We ran r²SCAN on the 197Au nuclear gamma resonance (NGR) spectrum of BaPd2Au3 (P6/mmm) and found that its quadrupole splitting (Au) is 3.06 mm/s, its field gradient Vzz (Au) is 26.2 ×10²¹ V/m² and its field gradient's asymmetry (Au) is 0.80.

When the 193Ir nuclear gamma resonance (NGR) spectrum of Sc2MgIr2 (Immm) is calculated with r²SCAN, the quadrupole splitting (Ir) is -5.72 mm/s, the field gradient Vzz (Ir) is -36.1 ×10²¹ V/m² and the field gradient's asymmetry (Ir) is 0.41.

We ran r²SCAN on the 193Ir nuclear gamma resonance (NGR) spectrum of EuIrP (P2_13) and found that its quadrupole splitting (Ir) is 5.27 mm/s, its field gradient Vzz (Ir) is 34.2 ×10²¹ V/m² and its field gradient's asymmetry (Ir) is 0.00.

When the 197Au nuclear gamma resonance (NGR) spectrum of Ni2Cu2AuZn2 (C2/m) is calculated with r²SCAN, the quadrupole splitting (Au) is -1.02 mm/s, the field gradient Vzz (Au) is -9.59 ×10²¹ V/m² and the field gradient's asymmetry (Au) is 0.02.

We ran r²SCAN on the 197Au nuclear gamma resonance (NGR) spectrum of Ca2AuGe3 (Fmmm) and found that its quadrupole splitting (Au) is 2.83 mm/s, its field gradient Vzz (Au) is 26.7 ×10²¹ V/m² and its field gradient's asymmetry (Au) is 0.02.

We ran r²SCAN on the 197Au nuclear gamma resonance (NGR) spectrum of LaAu2Al (Pnma) and found that its quadrupole splitting (Au) is -2.26 mm/s, its field gradient Vzz (Au) is -19.7 ×10²¹ V/m² and its field gradient's asymmetry (Au) is 0.72.

When the 197Au nuclear gamma resonance (NGR) spectrum of AuGe2S2 (C2/m) is calculated with r²SCAN+rVV10, the quadrupole splitting (Au) is -3.70 mm/s, the field gradient Vzz (Au) is -34.9 ×10²¹ V/m² and the field gradient's asymmetry (Au) is 0.01.

We ran r²SCAN on the 193Ir nuclear gamma resonance (NGR) spectrum of CaPdIrO6 (P-31c) and found that its quadrupole splitting (Ir) is 1.43 mm/s, its field gradient Vzz (Ir) is 9.29 ×10²¹ V/m² and its field gradient's asymmetry (Ir) is 0.00.

When the 197Au nuclear gamma resonance (NGR) spectrum of Mg2RhAu (P4/mmm) is calculated with r²SCAN, the quadrupole splitting (Au) is -2.37 mm/s, the field gradient Vzz (Au) is -22.4 ×10²¹ V/m² and the field gradient's asymmetry (Au) is 0.00.

When the 193Ir Mössbauer spectrum of PtAlIrO6 (P-31c) is calculated with r²SCAN, the quadrupole splitting (Ir) is 2.61 mm/s, the field gradient Vzz (Ir) is 16.9 ×10²¹ V/m² and the field gradient's asymmetry (Ir) is 0.00.

When the 197Au nuclear gamma resonance (NGR) spectrum of Y3Pt2Au (P4/mmm) is calculated with r²SCAN, the quadrupole splitting (Au) is 0.38 mm/s, the field gradient Vzz (Au) is 3.61 ×10²¹ V/m² and the field gradient's asymmetry (Au) is 0.00.

We ran r²SCAN on the 193Ir Mössbauer spectrum of ScRuIr2B (P4/mmm) and found that its quadrupole splitting (Ir) is -2.66 mm/s, its field gradient Vzz (Ir) is -15.8 ×10²¹ V/m² and its field gradient's asymmetry (Ir) is 0.76.

When the 197Au nuclear gamma resonance (NGR) spectrum of Cs2NaAu3F12 (R-3) is calculated with r²SCAN, the quadrupole splitting (Au) is -1.94 mm/s, the field gradient Vzz (Au) is -18.3 ×10²¹ V/m² and the field gradient's asymmetry (Au) is 0.10.

We ran r²SCAN on the 193Ir Mössbauer spectrum of Ca2IrO4 (I41/acd) and found that its quadrupole splitting (Ir) is 2.52 mm/s, its field gradient Vzz (Ir) is 16.3 ×10²¹ V/m² and its field gradient's asymmetry (Ir) is 0.00.

We ran r²SCAN on the 197Au nuclear gamma resonance (NGR) spectrum of AgAu3Zn5 (P6_3/mcm) and found that its quadrupole splitting (Au) is 0.71 mm/s, its field gradient Vzz (Au) is 6.30 ×10²¹ V/m² and its field gradient's asymmetry (Au) is 0.64.

We ran r²SCAN+rVV10 on the 197Au nuclear gamma resonance (NGR) spectrum of Pd3AuBi8 (R-3) and found that its quadrupole splitting (Au) is 0.06 mm/s, its field gradient Vzz (Au) is 0.56 ×10²¹ V/m² and its field gradient's asymmetry (Au) is 0.00.

When the 197Au nuclear gamma resonance (NGR) spectrum of PrAu3Al7 (R-3c) is calculated with r²SCAN, the quadrupole splitting (Au) is -0.76 mm/s, the field gradient Vzz (Au) is -6.50 ×10²¹ V/m² and the field gradient's asymmetry (Au) is 0.78.

When the 193Ir Mössbauer spectrum of TiIrCuZn (I-4m2) is calculated with r²SCAN, the quadrupole splitting (Ir) is -2.40 mm/s, the field gradient Vzz (Ir) is -15.6 ×10²¹ V/m² and the field gradient's asymmetry (Ir) is 0.00.

When the 197Au nuclear gamma resonance (NGR) spectrum of Ba5Sr3Au2 (Ibam) is calculated with r²SCAN, the quadrupole splitting (Au) is 0.09 mm/s, the field gradient Vzz (Au) is 0.79 ×10²¹ V/m² and the field gradient's asymmetry (Au) is 0.57.

We ran r²SCAN on the 197Au nuclear gamma resonance (NGR) spectrum of Ba8Ag5Au (I-4) and found that its quadrupole splitting (Au) is -2.44 mm/s, its field gradient Vzz (Au) is -23.0 ×10²¹ V/m² and its field gradient's asymmetry (Au) is 0.00.

When the 193Ir nuclear gamma resonance (NGR) spectrum of BaIrTeO6 (P312) is calculated with r²SCAN, the quadrupole splitting (Ir) is -4.93 mm/s, the field gradient Vzz (Ir) is -31.0 ×10²¹ V/m² and the field gradient's asymmetry (Ir) is 0.44.

We ran r²SCAN on the 193Ir nuclear gamma resonance (NGR) spectrum of Mg3Ir3Si8 (F-43m) and found that its quadrupole splitting (Ir) is 0.96 mm/s, its field gradient Vzz (Ir) is 5.69 ×10²¹ V/m² and its field gradient's asymmetry (Ir) is 0.79.

We ran r²SCAN on the 193Ir nuclear gamma resonance (NGR) spectrum of BaIrF6 (barium hexafluoroiridate(IV)) (R-3m) and found that its quadrupole splitting (Ir) is -6.43 mm/s, its field gradient Vzz (Ir) is -41.6 ×10²¹ V/m² and its field gradient's asymmetry (Ir) is 0.12.

When the 197Au Mössbauer spectrum of La2RhAuGa (P21/m) is calculated with r²SCAN, the quadrupole splitting (Au) is 1.83 mm/s, the field gradient Vzz (Au) is 17.1 ×10²¹ V/m² and the field gradient's asymmetry (Au) is 0.19.